crystal; space group; system; method; remark; result
NiSnO2; P63/mmc; -; MVS; not the ground state; "DOS within ~0.2 eV of EF 0.418 states/eV per atom; spin polarization near EF 51.51 %; largest atomic spin magnetic moment 1.563 Bohr magnetons"
GaPbTi2Zr2; I4mm; -; r²SCAN; -; "DOS within ~0.2 eV of EF 0.669 states/eV per atom; spin polarization near EF 2.21 %; largest atomic spin magnetic moment 0.918 Bohr magnetons"
Nb2PtPd; I4/mmm; on the lattice of Nb2PtNi; HSE; -; "DOS within ~0.2 eV of EF 0.509 states/eV per atom; average vF 6.738 10⁵ m/s"
PdFe7; R-3m; -; HISS; -; "DOS within ~0.2 eV of EF 0.250 states/eV per atom; spin polarization near EF -12.86 %; largest atomic spin magnetic moment 3.421 Bohr magnetons"
RhCo3Pt2; P2/m; -; TASK; -; "DOS within ~0.2 eV of EF 0.997 states/eV per atom; spin polarization near EF -72.79 %; largest atomic spin magnetic moment 2.215 Bohr magnetons"
PbCoTi2; F-43m; -; LDA; -; "DOS within ~0.2 eV of EF 0.533 states/eV per atom; average vF 1.564 10⁵ m/s; spin polarization near EF 41.61 %; largest atomic spin magnetic moment 1.702 Bohr magnetons"
C49-TiSi2; -; uniaxially strained by +3% along [001]; r2SCAN+D3(BJ)-ATM; -; "DOS within ~0.2 eV of EF 0.251 states/eV per atom; strain energy 10.98 meV/atom; uniaxial stress σ (positive in tension) 8.312 GPa"
CoMnTe; F-43m; uniaxially strained by +3% along [111]; GGA-PBEsol; -; "DOS within ~0.2 eV of EF 0.423 states/eV per atom; average vF 4.539 10⁵ m/s; spin polarization near EF 99.99 %; largest atomic spin magnetic moment 3.459 Bohr magnetons; strain energy 6.072 meV/atom; uniaxial stress σ (positive in tension) 3.976 GPa"